Calculated properties

DFT (PBE) run on ZrTiSi2 [Pmc2_1, no. 26], neutral vacancy on the Zr sublattice, 32-atom cell, chemical potentials of the pure elements (remark: doubtful: it includes the strain energy of another functional's geometry) finished: E_form = 3.43 eV
r2SCAN meta-GGA run on Zr2CN [P4/mmm], neutral Zr vacancy (next to 4 C and 2 N), 32-atom cell, from the pure elements finished: E_form = 6.35 eV
DFT (PBEsol) run on Li2Fe2CS [P4mm], neutral Fe vacancy, 24-atom cell, from the pure elements finished: E_form = 1.10 eV
BLYP run on MgCdZnTe3 [P3m1], neutral Cd vacancy, 24-atom cell, from the pure elements (remark: doubtful: it includes the strain energy of another functional's geometry) finished: E_form = 2.18 eV
DFT-LDA run on calcite-type GaBO3, neutral H interstitial, 40-atom cell, chemical potentials of the pure elements (remark: doubtful: it includes the strain energy of another functional's geometry) finished: E_form = 2.55 eV
SCAN run on Na14Mn2O9 [P-3, no. 147], neutral vacancy on the Na sublattice (site 1 of 3), 25-atom cell, chemical potentials of the pure elements (remark: doubtful: it includes the strain energy of another functional's geometry) finished: E_form = 0.76 eV
PET-OMat-S (machine-learned potential) run on SrMg4Ti [P-6m2, no. 187], neutral Mg-on-Ti antisite defect, 36-atom cell, chemical potentials of the pure elements finished: E_form = -0.91 eV
r2SCAN meta-GGA run on ZnSiO3 [R32], neutral Si-on-Zn antisite, 40-atom cell, from the pure elements (remark: doubtful: it includes the strain energy of another functional's geometry) finished: E_form = 2.30 eV